## an isolated pair of neutral B and Tc atoms, lowest electronic state found, relative to the separate atoms
scalar-relativistic LDA results
remark: not checked against measurements
interaction potential at an internuclear distance of 0.125 Å: 9908.9 eV
interaction potential at an internuclear distance of 0.15 Å: 7159.9 eV
interaction potential at an internuclear distance of 0.2 Å: 4197.3 eV
interaction potential at an internuclear distance of 0.25 Å: 2712.9 eV
interaction potential at an internuclear distance of 0.3 Å: 1809.2 eV
interaction potential at an internuclear distance of 0.35 Å: 1233.8 eV

## reaction [SiF3–OB(OH)3]⁻(aq) + OH⁻(aq) (Si–O cleavage, borosilicate glass cluster model), 3 further explicit waters, etchant at 1 mol/L, associative path
ωB97M-V/SMD//B3LYP-D4 results
remark: this method missed its lab check; continuum solvation is poor at so high a charge
Gibbs energy change ΔG for forming the prereaction complex from the separated reactants at 25 °C: 34.6 kJ/mol
G_rel of the Si–O bond-forming, H-transfer transition state TS1 (25 °C, zero at separated reactants): 46.3 kJ/mol
Gibbs free energy at 25 °C of adduct intermediate Int1 referenced to the infinitely separated reactants: -43.8 kJ/mol
Gibbs free energy of TS2 (Si–O bond formation) relative to the separated reactants at 25 °C: 0.8 kJ/mol
Gibbs free energy of the second intermediate (adduct) relative to the separated reactants at 25 °C: -6.0 kJ/mol
ΔG(TS3, 2 H transfers) vs. separated reactants at 25 °C: 17.8 kJ/mol

## clean α-Al2O3(0001) surface, reaction CCTBA → CO* + C11H10Co2O5* (dissociative adsorption), 1.37 nm² cell
ωB97M-V//r2SCAN+rVV10 results
remark: r2SCAN+rVV10 missed its lab check on barriers; a lower path may exist; its electronic state is in doubt
TS energy vs. separated reactants: 0.12 eV
reverse barrier: 0.58 eV

## 4H-SiC [P63mc], Ga on C's site, 4H polytype, hexagonal (h) C site, charge +2, 3 unpaired electrons
r2SCAN + T-matrix results
remark: not checked against measurements; the defect's scattering is probably a little low; a weak resonance can come from the cell's size; leaves out scattering by the defect's spin or reorientation
resonant frequency of phonon–defect scattering: 4.2 THz

## amorphous In-Ga oxide (In:Ga = 1:5), Ga atom (bonded to 4 O; 2.78 Å from the defect) at interstitial H (charge -1; as a hydroxyl; nearest metals Ga at 2.6 Å, Ga at 2.6 Å, Ga at 2.7 Å, Ga at 2.8 Å and Ga at 2.8 Å)
r2SCAN meta-GGA results
remark: such values missed their lab check; a learned potential made the glass; metals trap two of the electrons, and in HSE06 such forms are almost never as stable as charge +1; includes a lasting rearrangement of the glass
⁷¹Ga quadrupole coupling C_Q (eQV_zz/h): 24.0 MHz
EFG asymmetry parameter η: 0.78

## gaseous RhBr(CO), name: bromo(carbonyl)rhodium
PBE0-D3(BJ)//ωB97X-D3(BJ) results
remark: not checked against measurements
vertical IP: 9.18 eV
adiabatic ionization energy (AIE): 8.98 eV
vertical electron affinity (VEA): 2.56 eV
electron affinity (adiabatic): 2.75 eV
VDE (anion): 2.89 eV

## Al(CH3)3* + MoOCl3* → Al(CH3)3Cl* + MoOCl2* on Mo(110)
harmonic transition-state theory on RPBE//rev-vdW-DF2 results
remark: only an estimate, as no saddle converged
log10 of the forward rate coefficient in s⁻¹ per surface site at 200 °C, for unit coverages of the reactants: 0.8
log10 of the forward rate coefficient in s⁻¹ per surface site at 300 °C, for unit coverages of the reactants: 3.1
log10 of the forward rate coefficient in s⁻¹ per surface site at 400 °C, for unit coverages of the reactants: 4.6

## the gas-phase dissociative ionization e⁻ + GaCl2(NEt2) → GaCl(NEt2) + Cl⁺ + 2 e⁻
PBE0-D3(BJ)//ωB97X-D3(BJ) results
remark: not checked against measurements
thermochemical threshold E_th(0 K): 17.25 eV

## HF on GaN(10-10) capped by one F per surface Ga and one H per surface N, coverage 1.01 per nm², intact
HSE06-D3//r2SCAN+rVV10 results
remark: not checked against measurements
electronic adsorption energy ΔE_ads, exothermic negative: -0.53 eV

## benzotriazole adsorbed on bare Ge(100), with buckled dimers (p(2×2)), coverage 0.78 per nm², intact
r2SCAN+rVV10 results
adsorbate net charge from Bader analysis: 0.02 e
adsorption-induced change in vacuum level, ΔE_vac: -1.27 eV

## the gas-phase dissociative ionization e⁻ + Te(CF3)2 → Te(CF3) + CF3⁺ + 2 e⁻
PBE0-D3(BJ)//ωB97X-D3(BJ) results
remark: not checked against measurements
thermochemical threshold E_th(0 K): 11.16 eV

## beta-Si3N4, gallium substituting for silicon, charge 0, spin 1/2, about Cs symmetry, nucleus: Ga with 4 N at 1.85 to 1.95 Å, part of the defect, 1.95 Å from the atom with the most spin
r2SCAN on HSE06 geometries results
remark: the isotropic part lacks core polarization; in a test radical the isotropic part was over 25% off the all-electron value
gallium-69 contact hyperfine constant: -56.5 MHz
⁶⁹Ga anisotropic hyperfine parameter b (A∥ = a + 2b): -1.99 MHz